Simulation summary

When gaseous ZnMeF (name: fluoro(methyl)zinc) is calculated with ωB97M-V//ωB97X-D3(BJ) (remark: the ion is at best metastable), the zinc 4s content of the orbital containing the added electron in the relaxed negative ion is 45 %, the carbon 2p content of the orbital containing the added electron in the relaxed negative ion is 12 %, the carbon 2s content of the orbital containing the added electron in the relaxed negative ion is 5 %, the excess-electron MO fraction outside the free atoms' occupied AO shells (optimized anion) is 31 % and the root-mean-square radius of the excess electron's orbital at the optimized anion geometry is 2.5 Å.

We ran ωB97M-V//ωB97X-D3(BJ) on gaseous Zn(NCO)2 (name: bis(isocyanato)zinc) and found that its zinc 4s content of the orbital containing the added electron in the relaxed negative ion is 60 %, its nitrogen 2p content of the orbital containing the added electron in the relaxed negative ion is 8 %, its nitrogen 2s content of the orbital containing the added electron in the relaxed negative ion is 7 %, its excess-electron MO fraction outside the free atoms' occupied AO shells (optimized anion) is 20 % and its root-mean-square radius of the excess electron's orbital at the optimized anion geometry is 2.0 Å.

We ran ωB97M-V//ωB97X-D3(BJ) on gaseous ZnMeBr (name: bromo(methyl)zinc) and found that its zinc 4s content of the orbital containing the added electron in the relaxed negative ion is 47 %, its carbon 2p content of the orbital containing the added electron in the relaxed negative ion is 13 %, its bromine 4p content of the orbital containing the added electron in the relaxed negative ion is 8 %, its carbon 2s content of the orbital containing the added electron in the relaxed negative ion is 5 %, its excess-electron MO fraction outside the free atoms' occupied AO shells (optimized anion) is 26 % and its root-mean-square radius of the excess electron's orbital at the optimized anion geometry is 2.3 Å.

We ran ωB97M-V//ωB97X-D3(BJ) on gaseous ZnEtBr (name: bromo(ethyl)zinc) and found that its zinc 4s content of the orbital containing the added electron in the relaxed negative ion is 46 %, its carbon 2p content of the orbital containing the added electron in the relaxed negative ion is 14 %, its bromine 4p content of the orbital containing the added electron in the relaxed negative ion is 8 %, its carbon 2s content of the orbital containing the added electron in the relaxed negative ion is 5 %, its excess-electron MO fraction outside the free atoms' occupied AO shells (optimized anion) is 26 % and its root-mean-square radius of the excess electron's orbital at the optimized anion geometry is 2.3 Å.

We ran ωB97M-V//ωB97X-D3(BJ) on gaseous ZnH(OtBu) (name: (tert-butoxo)hydridozinc) (remark: the ion is at best metastable) and found that its zinc 4s content of the orbital containing the added electron in the relaxed negative ion is 41 %, its hydrogen 1s content of the orbital containing the added electron in the relaxed negative ion is 20 %, its excess-electron MO fraction outside the free atoms' occupied AO shells (optimized anion) is 33 % and its root-mean-square radius of the excess electron's orbital at the optimized anion geometry is 2.2 Å.

When gaseous Zn(SiCl3)Cl (name: chloro(trichlorosilyl)zinc) is calculated with ωB97M-V//ωB97X-D3(BJ), the zinc 4s content of the orbital containing the added electron in the relaxed negative ion is 43 %, the chlorine 3p content of the orbital containing the added electron in the relaxed negative ion is 14 %, the silicon 3s content of the orbital containing the added electron in the relaxed negative ion is 14 %, the silicon 3p content of the orbital containing the added electron in the relaxed negative ion is 8 %, the excess-electron MO fraction outside the free atoms' occupied AO shells (optimized anion) is 19 % and the root-mean-square radius of the excess electron's orbital at the optimized anion geometry is 2.3 Å.

We ran ωB97M-V//ωB97X-D3(BJ) on gaseous Zn(acac) (name: (acetylacetonato)zinc) and found that its zinc 4s content of the orbital containing the added electron in the relaxed negative ion is 81 %, its oxygen 2p content of the orbital containing the added electron in the relaxed negative ion is 9 %, its excess-electron MO fraction outside the free atoms' occupied AO shells (optimized anion) is 7 % and its root-mean-square radius of the excess electron's orbital at the optimized anion geometry is 1.9 Å.

We ran ωB97M-V//ωB97X-D3(BJ) on gaseous ZnEt(NEt2) (name: (diethylamido)(ethyl)zinc) (remark: the ion is at best metastable) and found that its zinc 4s content of the orbital containing the added electron in the relaxed negative ion is 39 %, its carbon 2p content of the orbital containing the added electron in the relaxed negative ion is 11 %, its carbon 2s content of the orbital containing the added electron in the relaxed negative ion is 5 %, its nitrogen 2p content of the orbital containing the added electron in the relaxed negative ion is 4 %, its excess-electron MO fraction outside the free atoms' occupied AO shells (optimized anion) is 35 % and its root-mean-square radius of the excess electron's orbital at the optimized anion geometry is 2.5 Å.

When gaseous ZnClBr (name: bromochlorozinc) is calculated with ωB97M-V//ωB97X-D3(BJ), the zinc 4s content of the orbital containing the added electron in the relaxed negative ion is 55 %, the bromine 4p content of the orbital containing the added electron in the relaxed negative ion is 14 %, the chlorine 3p content of the orbital containing the added electron in the relaxed negative ion is 11 %, the excess-electron MO fraction outside the free atoms' occupied AO shells (optimized anion) is 16 % and the root-mean-square radius of the excess electron's orbital at the optimized anion geometry is 2.2 Å.

When gaseous ZnCl(OEt) (name: chloro(ethoxo)zinc) is calculated with ωB97M-V//ωB97X-D3(BJ), the zinc 4s content of the orbital containing the added electron in the relaxed negative ion is 57 %, the chlorine 3p content of the orbital containing the added electron in the relaxed negative ion is 11 %, the oxygen 2p content of the orbital containing the added electron in the relaxed negative ion is 7 %, the excess-electron MO fraction outside the free atoms' occupied AO shells (optimized anion) is 20 % and the root-mean-square radius of the excess electron's orbital at the optimized anion geometry is 2.0 Å.

When gaseous ZnEt(CF3) (name: ethyl(trifluoromethyl)zinc) is calculated with ωB97M-V//ωB97X-D3(BJ), the zinc 4s content of the orbital containing the added electron in the relaxed negative ion is 40 %, the carbon 2p content of the orbital containing the added electron in the relaxed negative ion is 14 %, the carbon 2s content of the orbital containing the added electron in the relaxed negative ion is 9 %, the excess-electron MO fraction outside the free atoms' occupied AO shells (optimized anion) is 33 % and the root-mean-square radius of the excess electron's orbital at the optimized anion geometry is 2.3 Å.

When gaseous ZnBr2 (name: zinc dibromide) is calculated with ωB97M-V//ωB97X-D3(BJ), the zinc 4s content of the orbital containing the added electron in the relaxed negative ion is 54 %, the bromine 4p content of the orbital containing the added electron in the relaxed negative ion is 28 %, the excess-electron MO fraction outside the free atoms' occupied AO shells (optimized anion) is 16 % and the root-mean-square radius of the excess electron's orbital at the optimized anion geometry is 2.2 Å.

When gaseous ZnCl2(NMe3) (name: dichloro(trimethylamine)zinc) is calculated with ωB97M-V//ωB97X-D3(BJ), the zinc 4s content of the orbital containing the added electron in the relaxed negative ion is 53 %, the chlorine 3p content of the orbital containing the added electron in the relaxed negative ion is 16 %, the excess-electron MO fraction outside the free atoms' occupied AO shells (optimized anion) is 23 % and the root-mean-square radius of the excess electron's orbital at the optimized anion geometry is 2.1 Å.

We ran ωB97M-V//ωB97X-D3(BJ) on gaseous Zn(SH)2 (name: bis(sulfanyl)zinc) and found that its zinc 4s content of the orbital containing the added electron in the relaxed negative ion is 49 %, its sulfur 3p content of the orbital containing the added electron in the relaxed negative ion is 24 %, its excess-electron MO fraction outside the free atoms' occupied AO shells (optimized anion) is 24 % and its root-mean-square radius of the excess electron's orbital at the optimized anion geometry is 2.3 Å.

When gaseous ZnClI (name: chloroiodozinc) is calculated with ωB97M-V//ωB97X-D3(BJ), the zinc 4s content of the orbital containing the added electron in the relaxed negative ion is 53 %, the iodine 5p content of the orbital containing the added electron in the relaxed negative ion is 18 %, the chlorine 3p content of the orbital containing the added electron in the relaxed negative ion is 10 %, the excess-electron MO fraction outside the free atoms' occupied AO shells (optimized anion) is 16 % and the root-mean-square radius of the excess electron's orbital at the optimized anion geometry is 2.3 Å.

We ran ωB97M-V//ωB97X-D3(BJ) on gaseous ZnMe(NHtBu) (name: (tert-butylamido)(methyl)zinc) (remark: the ion is at best metastable) and found that its zinc 4s content of the orbital containing the added electron in the relaxed negative ion is 34 %, its carbon 2p content of the orbital containing the added electron in the relaxed negative ion is 8 %, its carbon 2s content of the orbital containing the added electron in the relaxed negative ion is 4 %, its excess-electron MO fraction outside the free atoms' occupied AO shells (optimized anion) is 46 % and its root-mean-square radius of the excess electron's orbital at the optimized anion geometry is 2.9 Å.